crystal	space group	theory	atomic volume [Å3/atom]
B<sub>2</sub>InMn<sub>2</sub>	#65	DFT-HSE06	10.2
Ca<sub>3</sub>Lu<sub>2</sub>Ni<sub>6</sub>Y	#65	DFT-PBEsol	18.4